Computed values

crystal, space group, system, method, remark, result
V3Mo2Ru(0 1 0) surface, Cmmm, slab thickness = 12.8 Å, SG4, -, mean density of states in a window of roughly ±0.2 eV centred on EF 0.794 states/eV per atom
WPd8(1 0 0) surface, I4/mmm, slab thickness = 8.2 Å, PBEsol, -, mean density of states in a window of roughly ±0.2 eV centred on EF 1.100 states/eV per atom
NbInS2, P-6m2, "(11-20) surface, 9.8 Å film", PBEsol, doubtful, mean density of states in a window of roughly ±0.2 eV centred on EF 0.323 states/eV per atom
LaRu2Ge2(1 0 0) surface, I4/mmm, slab thickness = 4.3 Å, HSE06, -, mean density of states in a window of roughly ±0.2 eV centred on EF 0.782 states/eV per atom
TiPd2Sn, -, "(100) film, ~8 Å thick ({110} of the parent tetragonal lattice), outermost Pd replaced by Rh", HISS, -, mean density of states in a window of roughly ±0.2 eV centred on EF 0.441 states/eV per atom; near-EF spin polarization 16.85 %; highest spin magnetic moment among all atomic sites 1.510 μB
Hf8Sn(1 1 0) surface, I4/mmm, slab thickness = 13.4 Å, PBEsol, -, mean density of states in a window of roughly ±0.2 eV centred on EF 1.466 states/eV per atom
Sr4Ca3Au2(0 1 0) surface, C2/m, slab thickness = 6.2 Å, HISS, -, mean density of states in a window of roughly ±0.2 eV centred on EF 0.825 states/eV per atom
Ti2Rh4Ni2B(1 0 1) surface, I4/mmm, slab thickness = 17.7 Å, vdW-DF2, -, mean density of states in a window of roughly ±0.2 eV centred on EF 0.821 states/eV per atom